Simulation summary

DFT-HSE06 gives the (100) surface of Cd4SSe2Te [I-42m] (6.1 Å film) a theoretical band gap E_g of 3.0 eV.
PET-OMat-S+D3(BJ) (machine-learned potential) predicts that an Ag_{Mg} center (site 3 of 3) in ordered Mg₀.₆₂₅Zn₀.₃₇₅O [#10] (1 out of 10) has a substitution energy E_sub of 6.5 eV.
r²SCAN+D3(BJ) gives a 2D form of Bi₂Sb₃GaTe₉ [#8] (1-layer slab) (remark: doubtful) a VBM depth below vacuum of 5.2 eV.
PET-OMAD-S (machine-learned potential) gives Ti5Se4 [I4/m] a volume of 18 Å³ per atom.
optPBE-vdW gives Ag₄CuIn (110) [#123] (8.4 Å thick layer) an electron work function of 4.5 eV.
N12 predicts that Gd₃CuSnS₇ [#173] has a largest local magnetic moment (spin contribution) of 6.688 μ_B.
DFT-HSE06 gives In₂MnHf₂S₆ [#12] a largest local magnetic moment (spin contribution) of 4.476 μ_B.
DFT (LDA) gives K₂IrO₄ (001) [#12] (5.8 Å thick layer) an electron work function of 3.0 eV.
DFT-PBEsol predicts that a S_{Te}⁰ center in Ge₂TeS₂ [#9] (relative to the pure elements, supercell of 30 atoms) has a formation energy E_f of -0.5 eV.
HSE12+SOC gives a thin (101)-oriented layer of Lu₂BiO₂ (about 7 Å thick, orientation given in the ordered crystal's axes, with lanthanum in place of the outermost lutetium) a theoretical band gap E_g of 0.0 eV.
DFT-HSE06 predicts that a V_{Zr}⁰ center in CrTi₂ZrN₄ [#139] (32-atom simulation cell) has a largest local magnetic moment (spin contribution) of 2.982 μ_B.
DD-PBE0 gives a V_{Cl}⁰ center (site 2 of 3) in TlZnCl₃ [#9] (30-atom simulation cell) a theoretical E_gap (HOMO-LUMO) of 2.839 eV, a net spin magnetization integrated over the cell of 1 μ_B and a largest local magnetic moment (spin contribution) of 0.204 μ_B.
DFT-HSE06 predicts that Fe₅Co₃Pd₂ [#123] has a net spin moment of 2.2 μB per atom.
EAM (force field) predicts that Ag7Cu [P4/mmm] has a bulk modulus B_0 of 111 GPa.
TM predicts that an Ag_{Cd} center in CdZn₂Se₃ [#119] (1 out of 5) (remark: doubtful: the moment doesn't fit the electron count, so bands are partly filled on this k-mesh) has a net spin magnetization integrated over the cell of 0.833 μ_B and a largest local magnetic moment (spin contribution) of 0.107 μ_B.
DFT-PBEsol gives an In_{Al} center in ZrNbAlC [#186] (1 out of 8) a substitution energy E_sub of 0.1 eV.
DFT (LDA) predicts that YCo₂Ga₂ [#139] (remark: doubtful: it includes the strain energy of another functional's geometry) has a ΔH_f of -0.5 eV/atom.
DFT-PBEsol predicts that FrHO [#36] has a cell parameter a of 4.361 Å, a cell parameter along the b axis of 11.51 Å and a c-axis length of 4.466 Å.
DFT-r2SCAN predicts that HfNi4Al3 [P4/mmm] has a density of electronic states g(E) within roughly 0.4 eV on either side of the Fermi level of 0.503 states/eV per atom.
DFT (LDA) predicts that a Bi_{Ta} center in trirutile zinc tantalate (1 out of 8) (remark: doubtful: it includes the strain energy of another functional's geometry) has a substitution energy E_sub of 7.6 eV.
DFT-PBEsol gives CsOsF₆ (caesium hexafluoroosmate(V)) [#166] a net spin moment of 0.4 μB per atom.
DFT-PBEsol predicts that AgSnCl₃ [#148] has a ΔH_f of -0.8 eV/atom.
vdW-DF-cx gives a V_{Y}⁰ center in Y₃Ir₂In₄ [#174] (relative to the pure elements, supercell of 27 atoms) (remark: doubtful: it includes the strain energy of another functional's geometry) a formation energy E_f of 3.8 eV.
SG4 predicts that TiAuIn [#63] has a volume of 18 Å³ per atom.
DFT-PBEsol predicts that the (100) facet of GdOCl (gadolinium oxide chloride) [#129] (7.8 Å thick layer) has a net spin moment of 2.3 μB per atom.
r²SCAN+D3(BJ) predicts that ordered W₀.₅Mo₀.₅S₁.₅Te₀.₅ [#8] has a m_e* of 0.55 m_0.
DFT-r2SCAN gives SrCaAuAl (110) [#38] (9.4 Å thick layer) a density of electronic states g(E) within roughly 0.2 eV on either side of the Fermi level of 0.753 states/eV per atom.
DFT-r2SCAN gives Ba₂Sc₂Sb₂P (100) [#139] (12.3 Å thick layer) a nearest-neighbor distance averaged over all atoms of 2.832 Å, a film thickness measured between the outermost atomic centers of 10.41 Å and a minimum atomic pair distance r_min of 2.447 Å.
PET-OMat-S (machine-learned potential) predicts that Ta₄NbW (110) [#123] (9.2 Å thick layer) has a surface energy of 2.3 J/m2.
SevenNet-l3i5 (machine-learned potential) gives BaCa3Ge2 [Pmc21] a volume of 31 Å³ per atom.
DFT (LDA) gives a Cd_{Mg} center (8-fold site) in Mg₅Au₃ [#193] (1 out of 20) (remark: doubtful: it includes the strain energy of another functional's geometry) a substitution energy E_sub of 0.4 eV.
AM05 predicts that Hf₆InSb [#200] has a density of electronic states g(E) within roughly 0.4 eV on either side of the Fermi level of 1.086 states/eV per atom.